First-principles data

| Compound | Symmetry | Functional | Calculated min. direct gap [eV] |
|---|---|---|---|
| InI (indium(I) iodide) | Cmcm | HSE06, corrected for spin-orbit coupling | 1.77 |